DFT results

We ran r2SCAN+rVV10, for the best-conducting or the mean polarisation on PdSeCl (P4_2/mmc) (wavelength: 633, thickness: 10) and found that its lowest plasmon energy for the most conductive or the average polarisation is 4.41 eV. When Li2ZnGa (F-43m) is calculated with r2SCAN+rVV10, for the best-conducting or the mean polarisation, the lowest plasmon energy for the most conductive or the average polarisation is 2.32 eV. We ran r2SCAN, for the best-conducting or the mean polarisation on LiCaAu2 (Fm-3m) (remark: above a zero of ε1 at 1.39 eV that is too damped to count) and found that its lowest plasmon energy for the most conductive or the average polarisation is 11.20 eV. We ran r2SCAN, for the best-conducting or the mean polarisation on HfTe3 (P2_1/m) (wavelength: 633, thickness: 10) and found that its lowest plasmon energy for the most conductive or the average polarisation is 17.71 eV. When MgAuAl2 (Cmcm) (wavelength: 250, thickness: 10) is calculated with PBEsol, for the best-conducting or the mean polarisation, the lowest plasmon energy for the most conductive or the average polarisation is 14.25 eV. We ran PBEsol, for the best-conducting or the mean polarisation on SrIn4 (I4/m) (wavelength: 633, thickness: 10) and found that its lowest plasmon energy for the most conductive or the average polarisation is 10.61 eV. When CsCu2S2 (I4/mmm) (wavelength: 1400, thickness: 10) is calculated with r2SCAN, for the best-conducting or the mean polarisation, the lowest plasmon energy for the most conductive or the average polarisation is 1.26 eV. We ran r2SCAN+rVV10, for the best-conducting or the mean polarisation on Hg3PClF5 (Cm) and found that its lowest plasmon energy for the most conductive or the average polarisation is 4.39 eV. We ran r2SCAN, for the best-conducting or the mean polarisation on ordered SrIn2.5Al0.5 (P4/mmm) and found that its lowest plasmon energy for the most conductive or the average polarisation is 11.63 eV. When LiMgSn (P6_3/mmc) is calculated with r2SCAN+rVV10, for the best-conducting or the mean polarisation, the lowest plasmon energy for the most conductive or the average polarisation is 12.38 eV. We ran r2SCAN+rVV10, for the best-conducting or the mean polarisation on NiAs-type ScTe and found that its lowest plasmon energy for the most conductive or the average polarisation is 7.66 eV. When Tl2ZnAlTe5 (Imm2) is calculated with r2SCAN+rVV10, for the best-conducting or the mean polarisation, the lowest plasmon energy for the most conductive or the average polarisation is 13.14 eV.